cleavage of the Si–Si bond in the Si cluster model SiF3-SiH2OH by aqueous OH⁻, 3 additional explicit water molecules, 1 M etchant, associative mechanism
functional: r2SCAN-D4/SMD//B3LYP-D4
remark: this method missed its lab check
Δ‡G at 25 °C (greatest increase from the reactants or any preceding local minimum): 100.9 kJ/mol
log₁₀(k_TST/s⁻¹) per bond (25 °C, [etchant] = 1 M): -4.9

IrAl (CsCl prototype), Σ3 (112)[1-10] symmetric tilt grain boundary, Zn on Al site, substituted for the most compressed Al atom, one solute atom per 0.88 nm² of grain boundary
functional: r2SCAN meta-GGA
remark: not checked against measurements
ΔE_seg from a substitutional site in bulk IrAl (negative = attractive): 0.22 eV

O vacancy near the Si4O5N2-on-Si(001) interface after Cl addition to the defect, depth in a-Si4O5N2 = 0.3 Å, relative to interface 1
functional: HSE06 hybrid DFT
remark: one site in one model; the passivant doesn't stay bonded at the defect; its depth differs with its charge; not checked against measurements
energy gained on binding a free chlorine atom when the Fermi level lies at the conduction band minimum of silicon: 2.10 eV

amorphous InGaZnO4 (cooled at 3 K/ps), O atom (bonded to 3 Ga; 3.29 Å from the defect) at an O vacancy with one H 3.6 Å away (charge -1; as H on metal; the missing O was bonded to 2 In and 1 Zn; the metals nearest to the vacant site are Zn at 1.4 Å, Ga at 1.5 Å, In at 2.4 Å, Zn at 2.9 Å and Zn at 3.5 Å)
functional: LAK on r2SCAN geometries
remark: such values missed their lab check; a learned potential made the glass; metals trap two of the electrons, and in HSE06 such forms are almost never as stable as charge +1
¹⁷O NMR quadrupolar coupling parameter C_Q: 4.66 MHz

Mg on Hf's site near the interface of amorphous HfO2 on amorphous SiO2, 0.2 Å into the amorphous SiO2 from interface 2, at a site bonded to 7 O
functional: HSE06 hybrid DFT
remark: one site in one model; includes a wider rearrangement of the stack; involves a charge at which the stack's own anions bond to each other; not converged with the cell's size; this method missed its lab check
effective correlation energy U (negative for negative-U behavior), charge state -1: -1.21 eV

a 5-atom Sb cluster on TiN(111), with a full layer of F in the places of the next N, lowest form found, unreacted with the surface
functional: r2SCAN+rVV10
remark: this method missed its lab check; an idealized termination
binding energy per atom relative to free atoms (positive = bound): 2.23 eV
dissociation energy into adsorbed 3-atom and 2-atom clusters: 2.43 eV

Pca2₁ ZrO2 with 12.5% Sc on cation sites, compensated by vacancies on 3.12% of O sites, (001)-oriented film, ε = 0% (biaxial), one Zr28Sc4O62 special quasirandom structure, monodomain, x1 along the long cell axis, x3 along P referenced to fluorite
functional: r2SCAN+rVV10
remark: not checked against measurements; functionals disagree widely
clamped-film piezoelectric coefficient d33,f along the film normal: -0.61 pm/V

single Rh-for-Ti substitution 4.5 Å deep in the Si-terminated C49-TiSi2(021) slab, axes a < c < b
functional: rev-vdW-DF2
remark: this method missed its lab check on pure metals; the real surface would probably be partly covered by its own adatoms
ΔE_sub (Rh from Rh(s), Ti to Ti(s)): 1.74 eV

rutile SnO2, In_Sn-In_Sn complex, charge -1, spin 1/2, about Cs symmetry, nucleus: In with 6 O at 2.09 to 2.25 Å, part of the defect, 2.25 Å from the atom with the most spin
functional: HSE06 hybrid DFT
CQ(¹¹⁵In): 146 MHz
quadrupolar asymmetry parameter ηQ: 0.26
Voronoi atomic spin population ρ: -0.004 electrons
net s-electron spin within the atom's projector augmented-wave sphere: -0.002 electrons
atomic p spin population ρp (PAW sphere): -0.005 electrons
integrated d spin density inside the atomic PAW sphere: -0.001 electrons

monoclinic ZrO2, N_i, net spin moment: 0 μB for charge +1, 1 μB for charge 0, metastable defect configuration for charge +1
functional: HISS
remark: a lower electronic state was found; one charge is never the lowest (negative U); such values missed their lab check
vertical excitation energy from the defect level to the CBM, initial charge state 0: 5.50 eV

bilayer of GaSe-type GaInS2 (S-In-Ga-S from the bottom) on PtSe2 midway between AbC AccA and AbC BaaB stacking, atomic planes listed from the bottom, A/B/C for anions, layers strained to share one in-plane unit cell
functional: HSE06-D3(BJ) on r2SCAN+rVV10 geometries
remark: not checked against measurements; sensitive to the layer spacing, which this method didn't relax
energy relative to AbC AccA stacking: 30.47 meV per unit cell

GaP [F-43m, No. 216], knocked-on phosphorus atom, E_PKA = 14.3 eV, single run, coordination 4 Ga, 144-atom box, 0 K, recoil angle ≈3° to [-1-1-1] and 3° to a PKA-to-neighbor bond vector, impact parameter b = 0.1 Å for Ga 2.4 Å ahead
functional: r2SCAN molecular dynamics
remark: the pseudopotentials are a few % off in the closest collision
E_pot(t = 39.36 fs) − E_pot(perfect crystal): 3.60 eV
E_pot(t = 59.81 fs) − E_pot(perfect crystal): 6.97 eV
E_pot(t = 89.65 fs) − E_pot(perfect crystal): 11.26 eV
E_pot(t = 131.03 fs) − E_pot(perfect crystal): 9.37 eV
E_pot(t = 193.48 fs) − E_pot(perfect crystal): 11.62 eV
E_pot(t = 293.54 fs) − E_pot(perfect crystal): 9.96 eV